LaYO3 (space group Imma); HLE16 (remark: doubtful); hole effective mass (harmonic mean over directions): 1.577 m_0
orthorhombic Cd9Li (space group Pmmm, #47); HISS; calculated E_g: 0.00 eV
orthorhombic MoAl2SbO8 (space group Cmmm, #65); PET-OMat-S (machine-learned potential) (remark: not the ground state); bulk modulus B_0: 203 GPa
orthorhombic Ba2SrY3Ag3Sn3 (space group Imm2, #44), (100)-plane biaxial strain: +2%; r2SCAN; unit-cell parameter a: 5.397 Å; lattice constant b: 16.90 Å; unit-cell parameter c: 7.935 Å; theoretical density: 6.007 g/cm^3; mean NN distance: 3.296 Å; smallest first-neighbour distance of strontium: 3.211 Å